Calculated properties

Calculations on Ag1 Cu2 Sn1 (F-43m) with MACE-MPA-0 (machine-learned potential) yield an elastic constant C11 of 75.56 GPa, an elastic constant C12 of 101.2 GPa and an elastic constant C44 of 19.89 GPa. Calculations on ordered Ta₀.₂₅Nb₀.₇₅O₂ (Cmmm) (sheared by +1.8% between the [010] and [100] axes) with PBEsol yield a theoretical band gap of 0.00 eV. Calculations on Sn4SSe3 (Pm) (+1% uniaxial strain along [001]) with rev-vdW-DF2 (remark: doubtful) yield a hole mass (harmonic mean over directions) of 0.372 m_e. Calculations on Ta1 Zn3 (Pm-3m) with vdW-DF2 yield a volume of 15.9 Å³ per atom. With SevenNet-0 (machine-learned potential), we obtain for Hf2 N2 Ti1 (R3m) a shear modulus (Hill average) of 48.76 GPa, a Young's modulus (Hill average) of 133.6 GPa, an elastic constant C11 of 309.8 GPa, an elastic constant C12 of 149.2 GPa, an elastic constant C13 of 113.2 GPa and an elastic constant C33 of 209.2 GPa. With LAK, we obtain for Pd1 S1 Se1 (Pca2₁) (remark: doubtful: it includes the strain energy of another functional's geometry) a formation energy of -0.33 eV per atom. Calculations on SnSSe (C2/m) (-0.5% uniaxial strain along [010]) with PET-OMAD-S+D3(BJ) (machine-learned potential) yield a volume of 22.4 Å³ per atom. With LDA, we obtain for Ge2In2O5 (P-3m1) (remark: doubtful: the gap is so narrow that the bands may be inverted) an electron effective mass of 0.14 electron masses. Calculations on ordered Zr₀.₅Ti₀.₅O₂ (Cmmm) with PET-OMAD-S (machine-learned potential) yield a volume of 11.5 Å³ per atom. With WC, we obtain for Ba2OI2 (Cmmm) (+1% uniaxial strain along [010]) a volume of 33.9 Å³ per atom. With r2SCAN, we obtain for InB5N3P3 (P3m1) (remark: doubtful: it includes the strain energy of another functional's geometry) a formation energy of -0.26 eV per atom. With r2SCAN+D3(BJ), we obtain for O4 Sn3 Zn1 (I4mm) (-2% axial strain in the [001] direction) an electron effective mass of 0.32 electron masses.